Computed values

the reaction Rh(CH2CHCH2)3* → Rh(CH2CHCH2)2(CH2CHCH)* + H* on Rh(211) precovered with 7.9 NH per nm², 1.78 nm² cell
functional: harmonic transition-state theory on rev-vdW-DF2
remark: this method missed its lab check on clean surfaces' barriers; an adsorbed state may be short-lived; the layer rearranges into a higher form than its reference, and a lower one may exist; the barrier may be too low, as DFT didn't follow the whole path; may be too fast, as any rise to the separated fragments isn't counted
log10 of the rate constant of the forward reaction in s⁻¹ at 200 °C: 3.0
log10 of the rate constant of the forward reaction in s⁻¹ at 300 °C: 4.7
log10 of the rate constant of the forward reaction in s⁻¹ at 400 °C: 6.0

splitting of surface-bound Si2H6 into adsorbed SiH3SiH2 and one hydrogen adatom on the silicon-terminated (10-12) face of NbSi2 precovered with 9.1 chlorine atoms per square nanometer, periodic surface cell of 1.53 square nanometres
functional: harmonic transition-state theory on rev-vdW-DF2
remark: this method missed its lab check on clean surfaces' barriers; the surface itself rearranges; the layer rearranges into a lower form than its reference; an adsorbed state may be short-lived; it may split as it lands; the layer has a lower arrangement that the search missed; counts from the reactant's rearranged layer; the top may be too high, as its layer is in a higher form than the reactant's; the search may have missed a lower arrangement of the layer; may include a further rebuilding of the surface; the barrier may be far too high, as the top wasn't joined to the reactant; getting through the layer probably has a higher barrier; no saddle, as the path falls straight to the products
log10 of the rate constant of the forward reaction in s⁻¹ at 200 °C: 1.1
log10 of the rate constant of the forward reaction in s⁻¹ at 300 °C: 2.7
log10 of the rate constant of the forward reaction in s⁻¹ at 400 °C: 3.8

the reaction CH3CHCH2* → CH3CHCH* + H* on Al/Ru-terminated RuAl(110)
functional: harmonic transition-state theory on optB88-vdW//rev-vdW-DF2
remark: the same calculation in rev-vdW-DF2 missed its lab check on barriers
log10 of the rate constant of the forward reaction in s⁻¹ at 200 °C: 11.1
log10 of the rate constant of the forward reaction in s⁻¹ at 300 °C: 11.5
log10 of the rate constant of the forward reaction in s⁻¹ at 400 °C: 11.7
300 °C reverse rate constant per site at unit coverages, log10(k/s⁻¹): 9.0
log10 of the reactive sticking probability at 300 °C: 0.0

Cu(hfac)(cod)(ads) → Cu(cyclo[CH2CH2CHCHCH2CHCHCH])(hfac)(ads) + H(ads) on Al-terminated θ-CuAl2(001) bearing 3.8 C2H5 per square nanometre, 1.83 nm² cell, cod: 1,5-cyclooctadiene, hfac: hexafluoroacetylacetonate
functional: harmonic transition-state theory on r2SCAN+rVV10//rev-vdW-DF2
remark: the same calculation in rev-vdW-DF2 missed its lab check on clean surfaces' barriers; the layer rearranges into a higher form than its reference, and a lower one may exist; an adsorbed state may be short-lived; it may split as it lands; the surface itself rearranges; may be too fast, as any rise to the separated fragments isn't counted
log10 of the rate constant of the forward reaction in s⁻¹ at 200 °C: -3.9
log10 of the rate constant of the forward reaction in s⁻¹ at 300 °C: -0.9
log10 of the rate constant of the forward reaction in s⁻¹ at 400 °C: 1.2

CHCHCHCHCO* → CCHCHCHCO* + H* on Pt(111)
functional: harmonic transition-state theory on rev-vdW-DF2
remark: this method missed its lab check on barriers
log10 of the rate constant of the forward reaction in s⁻¹ at 200 °C: 8.1
log10 of the rate constant of the forward reaction in s⁻¹ at 300 °C: 9.1
log10 of the rate constant of the forward reaction in s⁻¹ at 400 °C: 9.7
300 °C reverse rate constant per site at unit coverages, log10(k/s⁻¹): 7.3

reaction SiH3Cl* → SiH2Cl* + H* on Si-terminated CoSi2(111) precovered with 1.8 PF3 per nm², periodic surface cell of 1.12 square nanometres
functional: harmonic transition-state theory on rev-vdW-DF2
remark: this method missed its lab check on clean surfaces' barriers; the saddle is mainly another motion than the bond's breaking; DFT didn't follow the whole path
log10 of the rate constant of the forward reaction in s⁻¹ at 200 °C: 7.0
log10 of the rate constant of the forward reaction in s⁻¹ at 300 °C: 8.0
log10 of the rate constant of the forward reaction in s⁻¹ at 400 °C: 8.7
300 °C reverse rate constant per site at unit coverages, log10(k/s⁻¹): 1.6

reaction Al(CH3)3* → Al(CH3)2* + CH3* on Al/Ni-terminated NiAl(110) precovered with 3.0 (EtCp) per nm², periodic surface cell of 1.64 square nanometres
functional: harmonic transition-state theory on rev-vdW-DF2
remark: this method missed its lab check on clean surfaces' barriers; it may split as it lands; the saddle has no imaginary mode on a rigid slab; the layer rearranges into a higher form than its reference, and a lower one may exist
log10 of the rate constant of the forward reaction in s⁻¹ at 200 °C: 1.9
log10 of the rate constant of the forward reaction in s⁻¹ at 300 °C: 3.6
log10 of the rate constant of the forward reaction in s⁻¹ at 400 °C: 4.7

reaction Mo(CH2CHCH2)Cp(CO)2* + O* → Mo(CH2CHCH2)Cp(CO)* + CO2* on Mo(321) precovered with 10.8 O per nm², periodic surface cell of 1.67 square nanometres
functional: harmonic transition-state theory on r2SCAN+rVV10//rev-vdW-DF2
remark: the same calculation in rev-vdW-DF2 missed its lab check on clean surfaces' barriers; an adsorbed state may be short-lived; it may split as it lands; the barrier may be far too high, as the path may not begin at the reactant's lowest pose; the layer rearranges into a higher form than its reference, and a lower one may exist; only an estimate, as no saddle converged; may be too fast, as any rise to the separated fragments isn't counted
log10 of the forward rate coefficient in s⁻¹ per surface site at 200 °C, for unit coverages of the reactants: -14.5
log10 of the forward rate coefficient in s⁻¹ per surface site at 300 °C, for unit coverages of the reactants: -9.9
log10 of the forward rate coefficient in s⁻¹ per surface site at 400 °C, for unit coverages of the reactants: -6.7

AlH2* + CuCl* → AlH2Cl* + Cu* on Al/Cu-terminated η2-CuAl(001) (b < c < a setting)
functional: harmonic transition-state theory on rev-vdW-DF2
remark: this method missed its lab check on barriers; the saddle is only one stage's, and another may be higher; DFT didn't follow the whole path
log10 of the forward rate coefficient in s⁻¹ per surface site at 200 °C, for unit coverages of the reactants: 9.1
log10 of the forward rate coefficient in s⁻¹ per surface site at 300 °C, for unit coverages of the reactants: 9.7
log10 of the forward rate coefficient in s⁻¹ per surface site at 400 °C, for unit coverages of the reactants: 10.1
300 °C reverse rate constant per site at unit coverages, log10(k/s⁻¹): 11.3

elementary step Ru(acac)3* → Ru(CH3C(O)CHC(CH2)O)(acac)2* + H* on Ru(10-15) with 5.9 NH nm⁻² preadsorbed, 1.69 nm² cell, acac: acetylacetonate
functional: harmonic transition-state theory on r2SCAN+rVV10//rev-vdW-DF2
remark: the same calculation in rev-vdW-DF2 missed its lab check on clean surfaces' barriers; the layer rearranges into a higher form than its reference, and a lower one may exist; the search may have missed a lower arrangement of the layer; may be too fast, as any rise to the separated fragments isn't counted
log10 of the rate constant of the forward reaction in s⁻¹ at 200 °C: 9.3
log10 of the rate constant of the forward reaction in s⁻¹ at 300 °C: 9.8
log10 of the rate constant of the forward reaction in s⁻¹ at 400 °C: 10.2
log10 of the probability of reaction per impinging gas molecule at 300 °C, provided the layer does not block it: 0.0

reaction Ni(iPr-amd)2* → Ni(CH3CH(CH3)NC(CH2)NCH(CH3)CH3)(iPr-amd)* + H* on Ni/Si-terminated NiSi(111) precovered with 0.6 iPr-amd per nm², 1.54 nm² cell, iPr-amd: N,N'-diisopropylacetamidinate
functional: harmonic transition-state theory on RPBE//rev-vdW-DF2
remark: the surface itself rearranges; may be too fast, as any rise to the separated fragments isn't counted; the reactant is unbound in this method, so this means little
log10 of the rate constant of the forward reaction in s⁻¹ at 200 °C: 0.0
log10 of the rate constant of the forward reaction in s⁻¹ at 300 °C: 2.3
log10 of the rate constant of the forward reaction in s⁻¹ at 400 °C: 4.0

splitting of surface-bound SiH2I2 into adsorbed SiH2I and one iodine adatom on the silicon-terminated (111) face of NiSi2 precovered with 7.8 chlorine atoms per square nanometer, periodic surface cell of 1.15 square nanometres
functional: harmonic transition-state theory on rev-vdW-DF2
remark: this method missed its lab check on clean surfaces' barriers; the barrier may be too high, as the path starts above the reactants' lowest state; the surface itself rearranges; the layer rearranges into a higher form than its reference, and a lower one may exist
log10 of the rate constant of the forward reaction in s⁻¹ at 200 °C: -17.5
log10 of the rate constant of the forward reaction in s⁻¹ at 300 °C: -12.4
log10 of the rate constant of the forward reaction in s⁻¹ at 400 °C: -8.8
log10 of the probability of reaction per impinging gas molecule at 300 °C, provided the layer does not block it: -26.7